Simulation summary

[DFT (r2SCAN)] a-InGaZnO4 (low density, 5.53 g/cc), Ga atom (bonded to 4 O; 3.78 Å from the defect) at an O vacancy (charge 0; the missing O was bonded to 1 Ga and 2 Zn; nearest metals Ga at 1.4 Å, Zn at 1.8 Å, Ga at 2.9 Å, Zn at 3.1 Å and Ga at 3.8 Å) (remark: such values missed their lab check; a learned potential made the glass): ⁷¹Ga QCC (C_Q) = -18.6 MHz, η (EFG) = 0.29